Calculations on rhombohedral ordered Mg₀.₅Cd₀.₅O (space group R3m, no. 160) with r²SCAN with HSE06 band edges yield a n type limit below conduction band of -1.69 eV.